r²SCAN+rVV10 predicts that GaN (wurtzite), Gd content 16.7% of cation sites ((0001) film at +1% biaxial strain, one quasi-random Ga40Gd8N48 cell) (remark: not checked against measurements) has a lattice constant a of 3.323 Å and a lattice constant c of 5.226 Å.

LAK on r²SCAN geometries gives a Ga atom (bonded to 4 O; 2.78 Å from the defect) at an O vacancy holding two H (charge +2; as one H on metal and a hydroxyl; the missing O was bonded to 3 Ga; nearest metals Ga at 1.8 Å, Ga at 1.9 Å, Ga at 2.2 Å, Ga at 2.8 Å and Ga at 2.9 Å) in Ga<sub>2</sub>O<sub>3</sub> with an amorphous structure (remark: such values missed their lab check; a learned potential made the glass) a quadrupole coupling C_Q of ⁷¹Ga of 18.5 MHz.

r²SCAN+rVV10 gives an antiparallel bilayer of PtS2 with its upper layer shifted 1/6 of the cell's long diagonal from AbC CbA stacking (at +2% biaxial strain, sites lettered from the bottom, anions in capitals, AbC AcB is at 1/3) (remark: not checked against measurements) an energy relative to AbC AcB stacking of 75.19 meV per unit cell, an interlayer spacing between the facing atomic planes of 3.389 Å and an electrostatic potential step (vacuum above minus below) of 14.8 mV.

optB88-vdW//rev-vdW-DF2 predicts that N(CH3)3 adsorbed on Cu(111) (remark: the same calculation in rev-vdW-DF2 missed its lab check) has an adsorption energy (negative if bound) of -0.92 eV and a formation energy (against CH4(g), NH3(g) and H2(g)) of 1.69 eV.

scalar-relativistic r²SCAN predicts that a neutral F atom interacting with a neutral Y atom in vacuum (lowest electronic state found, relative to the separate atoms) (remark: not checked against measurements) has an interaction energy (0.45 Å apart) of 980.0 eV, an interaction energy (0.5 Å apart) of 732.4 eV, an interaction energy (0.6 Å apart) of 422.1 eV, an interaction energy (0.7 Å apart) of 241.7 eV, an interaction energy (0.8 Å apart) of 138.7 eV and an interaction energy (0.9 Å apart) of 80.58 eV.

LAK on r²SCAN geometries predicts that an H atom (nearest O at 0.977 and 2.46 Å; its O has Ga at 1.91 Å (which has 4 O), Zn at 1.99 Å (4 O), Zn at 2.46 Å (5 O)) at interstitial H (charge 0; as a hydroxyl; nearest metals Ga at 2.4 Å, Zn at 2.5 Å, Ga at 2.6 Å, Zn at 2.7 Å and Zn at 2.8 Å) in non-crystalline Ga-Zn oxide of metal composition Ga:Zn = 1:2 (remark: a learned potential made the glass; this form is never the stable one in HSE06) has a net s spin on the atom (in its PAW sphere) of -0.002 electrons.

B2GP-PLYP-D3(BJ)//ωB97X-D3(BJ) predicts that gaseous V(NMe2)2⁻ (quintet, anion of: bis(dimethylamido)vanadium) (remark: the triplet is spin-contaminated, so the true gap may differ much; a ground state's spin is unsure) has an electronic energy of the triplet relative to the quintet of 0.14 eV.

r²SCAN+rVV10 gives one Mo atom on free-standing monolayer 1H-MoSe2 with a vacancy of one Mo and three of its Se neighbours (cut from the upper face) (remark: not checked against measurements; a lower path may be missing; leaving the opening costs more) a barrier to pass through the sheet from where it lands (from above) of 1.11 eV and a barrier to pass through the sheet from where it lands (from below) of 1.06 eV.